Task: estimate the MS2 result for TiFe3Al2 [P4/mmm].
Answer: formation energy -0.37 eV/atom

Task: estimate the r2SCAN meta-GGA result for Hf2CoNiSi2Ge2 [P1] (P1 configuration, 38% heteroatomic pairs).
Answer: formation energy -0.45 eV/atom

Q: What does RPA@r2SCAN give for CaAl2S4 [I422]?
A: The formation energy is -1.74 eV/atom.

Task: estimate the HSE06 hybrid DFT result for MgHfNi4 [F-43m].
Answer: formation energy -0.31 eV/atom

Q: What does PET-OMat-S (machine-learned potential) give for MoCu2Al [P4/mmm]?
A: The formation energy is 0.00 eV/atom.

Q: What does r2SCAN meta-GGA give for Y2HfTaZn12 [P-6m2]?
A: The formation energy is -0.20 eV/atom.

Task: estimate the MACE-MPA-0 (machine-learned potential) result for Y3NiCd2 [P-3m1].
Answer: formation energy -0.30 eV/atom

Task: estimate the MACE-MPA-0 (machine-learned potential) result for LaIrSbO6 [P-31m].
Answer: formation energy -1.97 eV/atom

Q: What does SevenNet-0 (machine-learned potential) give for TaCu5Au4 [C2/m]?
A: The formation energy is -0.02 eV/atom.

Task: estimate the PET-MAD-S 1.6 (machine-learned potential) result for AgYPo2 [R-3m].
Answer: formation energy -0.71 eV/atom

Q: What does vdW-DF2 give for InGaAs2 [P3m1]?
A: The formation energy is -0.23 eV/atom.

Q: What does HSE06 hybrid DFT give for Ni6Cu2SnPb11 [Pm]?
A: The formation energy is 0.06 eV/atom.

Q: What does vdW-DF-cx give for LaLi5 [F-43m]?
A: The formation energy is 0.10 eV/atom.

Task: estimate the rVV10 result for HfSn3SSe7 [P3m1].
Answer: formation energy -0.56 eV/atom

Q: What does r2SCAN meta-GGA give for ScZrFeGe2 [C2/m]?
A: The formation energy is -0.63 eV/atom.

Q: What does RPA@r2SCAN give for MoO2 [Pa-3]?
A: The formation energy is -1.72 eV/atom.
When MoO2 (monoclinic, P21/c) is measured, the formation enthalpy is -586 kJ/mol (298 K).

Q: What does SOGGA give for Hf3Ta2SbN6 [P3m1]?
A: The formation energy is -1.25 eV/atom.

Task: estimate the PET-OMat-S (machine-learned potential) result for filled β-cristobalite-type CsTaN2.
Answer: formation energy -0.98 eV/atom

Q: What does PET-OMat-S (machine-learned potential) give for Ni3GeS2 [P6_3/mmc] (remark: doubtful: it includes the strain energy of another functional's geometry)?
A: The formation energy is -0.19 eV/atom.

Q: What does TM give for Sc2PAs [P6_3/mmc]?
A: The formation energy is -1.45 eV/atom.

Q: What does GGA-PBEsol give for W2Ir3Co3 [P-6m2]?
A: The formation energy is -0.23 eV/atom.

Q: What does GGA-PBEsol give for Zr3TaIn2C2 [P3m1]?
A: The formation energy is -0.71 eV/atom.

Task: estimate the SevenNet-l3i5 (machine-learned potential) result for V3NbMn2 [P4/mmm].
Answer: formation energy -0.15 eV/atom

Task: estimate the r2SCAN meta-GGA result for LuMnRh2 [Pmmm] (remark: doubtful: it includes the strain energy of another functional's geometry).
Answer: formation energy -0.72 eV/atom